| formula | space group | theory | formation enthalpy [eV per atom] | lab value |
|---|---|---|---|---|
| niobium digermanide | I4/mmm, no. 139 | r2SCAN meta-GGA | -0.25 | NbGe2 (hexagonal, P6222): formation enthalpy = -87.1 kJ/mol, or -0.301 eV/atom (298 K, derived from disproportionation temperature and thermodynamic data) |
| Y₂AlSiSe₄ | P3̄m1, no. 164 | HSE06 hybrid DFT | -1.48 | - |
| V₇Hg₂ | I4/mmm, no. 139 | r2SCAN meta-GGA | 0.05 | - |
| BaSr2Mg2Cu2P4 | P-3m1 | HSE06 hybrid DFT | -0.99 | - |
| Rb₂SrV₂O₆ | I4/mmm, no. 139 | r2SCAN meta-GGA | -2.53 | - |
| CsSc₄SnO₂Te₂ | P4/mmm, no. 123 | r2SCAN meta-GGA | -1.98 | - |
| Sr₇CrTa₄V₄O₂₄ | Pc, no. 7 | r²SCAN+U | -3.13 | - |
| BePdSe2 | P42/mmc | r2SCAN meta-GGA | -0.63 | - |